Ba1 Pd1 Y3 (space group Pm$\bar{3}$m, cubic); AM05 (remark: without LO-TO splitting); ω$_{max}$(Γ) 196 cm-1
Ca4 Fe1 Mn1 N4 (space group Cm, monoclinic); r2SCAN+SOC (remark: not the ground state); largest on-site spin moment 2.411 μB; maximum absolute local orbital moment 0.023 μB
Ti6Al2C (space group P4/mmm); DFT-HSE06; E$_{form}$ -0.49 eV/atom
ZrPt2SSe5 (space group P3m1); rVV10; average volume per atom 22.7 Å3/atom
Cu2Co2PtNi (space group P4/mmm); DFT (LDA); net spin moment 0.63 μB/atom
K3TeF (space group Pm-3m); DFT-HSE06; average volume per atom 29.6 Å3/atom
CuInGa4O8 (space group F-43m); MACE-MPA-0 (machine-learned potential); Poisson's ratio ν$_H$ in the Hill approximation 0.331; polycrystalline longitudinal elastic wave velocity v$_l$ 6.065 km/s; v$_t$ (polycrystal) 3.047 km/s; θ$_D$^el 453.0 K
S2 Sb2 Se1 (space group R$\bar{3}$m, rhombohedral), -1.5% biaxial strain in the (0001) plane; r2SCAN+D3(BJ) (remark: without LO-TO splitting); ω$_{max}$(Γ) 293 cm-1